When a neutral N antisite on the C site in Nb<sub>2</sub>CN (P-6m2, #187) (pure-element reservoirs, 32-atom supercell) is calculated with LAK (remark: doubtful: it includes the strain energy of another functional's geometry), the ΔE<sub>f</sub> is -1.48 eV.
When ZnNi<sub>2</sub>Mn (Fm-3m, #225) is calculated with r2SCAN+rVV10, the average volume per atom is 11.7 Å^3/atom.
When Ni<sub>3</sub>FeB<sub>2</sub> (C2, #5) is calculated with GGA-PBEsol, the compression modulus is 270 GPa.
We ran PET-OMAD-S (machine-learned potential) on Nb replacing Ta (site 3 of 4) in MoTa<sub>4</sub>Se<sub>10</sub> (Cm, #8) (1 of 12 replaced) (remark: doubtful: it includes the strain energy of another functional's geometry) and found that its ΔE<sub>sub</sub> is -0.16 eV.
We ran HSE on a neutral Sc vacancy in ScHf2Pt2 (P4/mbm) (30-atom cell) and found that its N(E) within ~0.4 eV of E<sub>F</sub> is 0.596 states/eV per atom.
When a slab cut parallel to the (100) plane of In<sub>2</sub>AgAu<sub>6</sub> (around 9 angstroms thick, outermost indium swapped out for copper) is calculated with GGA-PBEsol, the mean nearest-neighbour distance is 2.687 Å, the z<sub>max</sub> − z<sub>min</sub> of the atomic positions is 6.847 Å and the minimum distance d<sub>min</sub> from a substitution site to any atom in the rest of the slab is 2.575 Å.
We ran HSE on RuFeIr4 (Pmmm) and found that its N(E) within ~0.2 eV of E<sub>F</sub> is 0.664 states/eV per atom, its DOS spin polarization near E<sub>F</sub> is -9.55 % and its largest single-site spin moment (m<sub>max</sub>) is 3.428 μ_B.
When Co replacing Fe in Sn<sub>3</sub>FeLa (I4mm, #107) (1 of 5 replaced) is calculated with revTPSS, the N(E) within ~0.4 eV of E<sub>F</sub> is 0.557 states/eV per atom.
We ran r²SCAN on the (010) facet of La<sub>3</sub>As<sub>2</sub>S (Immm, #71) (slab thickness = 9.0 Å) and found that its N(E) within ~0.2 eV of E<sub>F</sub> is 0.296 states/eV per atom.
When a neutral H interstitial in Fr2CdSe2 (Ibam) (30-atom cell, from the pure elements) is calculated with HSE (remark: doubtful: it includes the strain energy of another functional's geometry), the ΔE<sub>f</sub> is 2.20 eV.
When Ge<sub>2</sub>TeSe<sub>2</sub>S<sub>4</sub> (C2/m, #12) is calculated with DFT-LDA (remark: doubtful: it includes the strain energy of another functional's geometry), the alloy formation enthalpy from the C2/m parent compounds Ge<sub>2</sub>TeSe<sub>6</sub> and Ge<sub>2</sub>TeS<sub>6</sub> is 17.59 meV atom⁻¹.
When Ga replacing Hg in Cu<sub>2</sub>HgI<sub>4</sub> (copper(I) tetraiodomercurate(II)) (P-42m, #111) (1 of 4 replaced) is calculated with HSE (remark: doubtful: it includes the strain energy of another functional's geometry), the ΔE<sub>sub</sub> is 0.40 eV.
When the (10-10) facet of CoAuS<sub>2</sub> (R-3m, #166) (slab thickness = 4.8 Å) is calculated with PBEsol+SOC, the largest single-site spin moment (m<sub>max</sub>) is 0.843 μ_B and the largest absolute orbital contribution to an atom's magnetic moment is 0.035 μ_B.
When the (100) facet of Cd<sub>2</sub>MgS<sub>3</sub> (Cmc2<sub>1</sub>, #36) (slab thickness = 18.4 Å) is calculated with r2SCAN-L (remark: doubtful: it includes the strain energy of another functional's geometry), the surface energy per unit area is 0.44 J m⁻².
When a neutral missing Sn atom in Sn<sub>3</sub>AgZr<sub>5</sub> (P6<sub>3</sub>/mcm, #193) (pure-element reservoirs, 36-atom supercell) is calculated with r2SCAN+SOC (remark: doubtful: it includes the strain energy of another functional's geometry), the ΔE<sub>f</sub> is 3.20 eV.
When the (110) surface of LaY5Al4 (P4/mmm) (10.0 Å film) is calculated with BEEF-vdW, the work function φ is 3.47 eV.